Computed values

We ran r²SCAN on hexagonal Ti3CdN2 [P63/mmc, No. 194] and found that its enthalpy of formation is -1.39 eV atom⁻¹.
When MnSb2S4 [Pnma] is calculated with HSE06, the calculated bandgap energy is 1.60 eV. In experiments on MnSb2S4 (phase not stated), the band gap is 1.0 eV (600 to 750 K, thermal gap, electrical conductivity).
When monoclinic CdMg5O6 [C2/m, No. 12] is calculated with r2SCAN+rVV10, the volume is 9.9 Å3/atom.
We ran r²SCAN on orthorhombic In2PbO5 [Pnma, No. 62] (non-spin-polarized) and found that its volume is 13.4 Å3/atom.
When orthorhombic GaZnAgS3 [C2221, No. 20] is calculated with HSE06, the magnetization M is 0.00 Bohr magnetons per atom.
When tetragonal Ga3CuAs2Se2 [P-4m2, No. 115] is calculated with HSE06 with spin-orbit coupling where it matters, at 300 K, the HSE06 hole DOS mass is 0.50 mₑ.
When triclinic Nb8HfLu7C16 [P-1, No. 2] is calculated with r²SCAN, the volume is 12.4 Å3/atom.
When monoclinic Zr4ScN [C2/c, No. 15] is calculated with r²SCAN, the elastic shear modulus is 54 GPa and the E is 138 GPa.
When tetragonal CuNiTi [I4mm, No. 107] is calculated with r²SCAN, the elastic shear modulus is 67 GPa and the E is 178 GPa.
When Hf3B3C [Cmcm] is calculated with r2SCAN+rVV10, the elongation of the Wulff shape is 1.04, the flatness of the Wulff polyhedron is 1.03, the weighted surface energy γ̄ (Wulff shape) is 2.77 J/m^2, the 5 nm particle formation energy is -0.739 eV atom⁻¹ and the sphericity of the Wulff shape is 0.88.
We ran RPBE on the (1 1 0) face of tetragonal ZnCd2MgSe4 [I-4, No. 82] (remark: relaxed again to a volume 9% larger than its try's) and found that its RPBE adsorption energy of H is 0.72 eV.
When the (011) surface of Cd(HF2)2 [Fddd] is calculated with band alignment in G0W0 (on r2SCAN's bands), the G0W0 ionization potential is 12.33 eV and the electron affinity χ at the G_0W_0 level is 3.03 eV.
We ran r2SCANh on Ga15PN16 [Im-3m] and found that its calculated bandgap energy is 0.00 eV.
We ran r2SCAN+rVV10 on rhombohedral SnSb2Te4 [R-3m, No. 166] and found that its formation energy E_f of the most favorable swap defect between two different elements is 0.19 eV.
We ran r²SCAN on Sc5Si6 [Cmcm] (remark: with most of the surface rearranged) and found that its weighted surface energy γ̄ (Wulff shape) is 1.202 J/m^2, its fraction of the Wulff shape covered by the predominant {hkl} family is 35 %, its flatness of the Wulff polyhedron is 1.07, its elongation of the Wulff shape is 1.04, its sphericity of the Wulff shape is 0.89 and its 5 nm particle formation energy is -0.579 eV atom⁻¹.
We ran HSE06 on monoclinic Mg4SiS6 [Cc, No. 9] and found that its enthalpy of formation is -1.34 eV atom⁻¹.
When a P atom occupying a Se lattice site (P_Se) in hexagonal MoW3Se8 [P-6m2, No. 187] is calculated with r2SCAN+rVV10, against HSE06's band edges, the acceptor level position above Ev is 0.08 eV and the deepest defect level measured from the nearest band edge is 0.08 eV.
When the (0 0 1) face of monoclinic TiSc16Ca7Se32 [C2/m, No. 12] is calculated with r²SCAN (remark: may be polar), the E_surf is 0.56 J/m^2.
When the (11-26) surface of Ni2O3 [R-3c] is calculated with r²SCAN, the E_surf is 1.62 J/m^2.
When trigonal Sr2BaO3 [P-3m1, No. 164] is calculated with r²SCAN, the elongation of the Wulff shape is 1.01, the flatness of the Wulff polyhedron is 1, the fraction of the Wulff shape covered by the predominant {hkl} family is 100 %, the weighted surface energy γ̄ (Wulff shape) is 0.516 J/m^2, the 5 nm particle formation energy is -2.795 eV atom⁻¹ and the sphericity of the Wulff shape is 0.81.
When interstitial As (As_i) in orthorhombic Al2YN3 [Cmc21, No. 36] is calculated with r2SCAN, against HSE06's band edges, the donor ionization energy ΔED from the conduction band edge is 1.09 eV, the acceptor level position above Ev is 2.30 eV and the deepest defect level measured from the nearest band edge is 1.19 eV.
We ran GW (G₀W₀@r2SCAN) on monoclinic SnCsSbTe3 [P21/m, No. 11] (start: r²SCAN) and found that its calculated bandgap energy is 1.33 eV.
When triclinic PdZn15O12S4 [P1, No. 1] is calculated with HSE06, the calculated bandgap energy is 1.72 eV.
When the (0 1 1) face of orthorhombic trititanium pentoxide [Cmcm, No. 63] is calculated with r²SCAN, the E_surf is 1.03 J/m^2.